{"formula": "MgZn2Sb3", "sg": "P21/c", "case": "temperature: 300", "xc": "derived from AMSET without the carriers' screening of phonons (r2SCAN's bands fitted to HSE06's, with spin-orbit coupling), and from the phonons' Boltzmann equation (r2SCAN)", "figure of merit zT at 600 K and optimal hole doping, with κ_l scaled from its 300 K value": 1.30}
{"formula": "tetragonal SrSn4Te5", "sg": "I4", "case": "temperature: 300", "xc": "derived from AMSET without the carriers' screening of phonons (r2SCAN's bands fitted to HSE06's, with spin-orbit coupling), and from the phonons' Boltzmann equation (r2SCAN+rVV10)", "figure of merit zT at 600 K and optimal hole doping, with κ_l scaled from its 300 K value": 1.80}
{"formula": "IrZnGa2", "sg": "P42nm", "case": "temperature: 300", "xc": "derived from AMSET without the carriers' screening of phonons (r2SCAN's bands fitted to HSE06's, with spin-orbit coupling), and from the phonons' Boltzmann equation (r2SCAN)", "figure of merit zT at 600 K and optimal hole doping, with κ_l scaled from its 300 K value": 0.45}
{"formula": "hexagonal SnSb2Te4", "sg": "P63mc", "case": "temperature: 600, bands: hse06, carriers: holes, doping: 19", "xc": "derived from AMSET without the carriers' screening of phonons (r2SCAN's bands fitted to HSE06's, with spin-orbit coupling), and from the phonons' Boltzmann equation (r2SCAN+rVV10)", "figure of merit zT at 600 K and optimal hole doping, with κ_l scaled from its 300 K value": 0.59}
{"formula": "monoclinic Cu2HgSiTe2S2", "sg": "C2", "xc": "derived from AMSET without the carriers' screening of phonons (r2SCAN's bands fitted to HSE06's, with spin-orbit coupling), and from the phonons' Boltzmann equation (r2SCAN)", "figure of merit zT at 600 K and optimal hole doping, with κ_l scaled from its 300 K value": 0.67}
{"formula": "cubic Tl3AsSe3", "sg": "P213", "case": "temperature: 600, bands: hse06, carriers: holes, doping: 19", "xc": "derived from AMSET without the carriers' screening of phonons (r2SCAN's bands fitted to HSE06's, with spin-orbit coupling), and from the phonons' Boltzmann equation (r2SCAN+rVV10)", "figure of merit zT at 600 K and optimal hole doping, with κ_l scaled from its 300 K value": 1.35}
{"formula": "MgCd2ZnSb4", "sg": "Pc", "case": "temperature: 300", "xc": "derived from AMSET without the carriers' screening of phonons (r2SCAN's bands fitted to HSE06's, with spin-orbit coupling), and from the phonons' Boltzmann equation (r2SCAN)", "figure of merit zT at 600 K and optimal hole doping, with κ_l scaled from its 300 K value": 0.93}
{"formula": "tetragonal Cu2HgZn2Si2Te8", "sg": "P-4", "case": "temperature: 600, bands: hse06, carriers: holes, doping: 19", "xc": "derived from AMSET without the carriers' screening of phonons (r2SCAN's bands fitted to HSE06's, with spin-orbit coupling), and from the phonons' Boltzmann equation (r2SCAN)", "figure of merit zT at 600 K and optimal hole doping, with κ_l scaled from its 300 K value": 0.56}
{"formula": "monoclinic La3CuO6", "sg": "P2/m", "xc": "derived from AMSET without the carriers' screening of phonons (r2SCAN's bands fitted to HSE06's, with spin-orbit coupling), and from the phonons' Boltzmann equation (r2SCAN+U)", "figure of merit zT at 600 K and optimal hole doping, with κ_l scaled from its 300 K value": 0.040}
{"formula": "rhombohedral CdZnSeS", "sg": "R3m", "xc": "derived from AMSET without the carriers' screening of phonons (r2SCAN's bands fitted to HSE06's, with spin-orbit coupling), and from the phonons' Boltzmann equation (r2SCAN)", "figure of merit zT at 600 K and optimal hole doping, with κ_l scaled from its 300 K value": 0.11}
{"formula": "BiGeTe3", "sg": "R-3", "case": "temperature: 300", "xc": "derived from AMSET without the carriers' screening of phonons (r2SCAN's bands fitted to HSE06's, with spin-orbit coupling), and from the phonons' Boltzmann equation (r2SCAN+rVV10)", "figure of merit zT at 600 K and optimal hole doping, with κ_l scaled from its 300 K value": 0.73}
{"formula": "CuHg2AlTe4", "sg": "I-42m", "case": "temperature: 600, bands: hse06, carriers: holes, doping: 19", "xc": "derived from AMSET without the carriers' screening of phonons (r2SCAN's bands fitted to HSE06's, with spin-orbit coupling), and from the phonons' Boltzmann equation (r2SCAN)", "figure of merit zT at 600 K and optimal hole doping, with κ_l scaled from its 300 K value": 0.63}